First-principles data

[DD-r2SCANH with spin-orbit coupling] Li2AgSb (F-43m): DD-r2SCANH minimum direct gap minus fundamental gap = 0.00 eV